[harmonic transition-state theory on rev-vdW-DF2] the reaction Al(Me-amd)I2* → Al(Me-amd)I* + I* on Al/Ir-terminated IrAl(110), Me-amd: N,N'-dimethylacetamidinate (remark: this method missed its lab check on barriers; an adsorbate has partly split; the barrier may be too low, as DFT didn't follow the whole path): log10 k_fwd (s⁻¹) at 200 °C = 12.0, log10 k_fwd (s⁻¹) at 300 °C = 12.1, log10 k_fwd (s⁻¹) at 400 °C = 12.2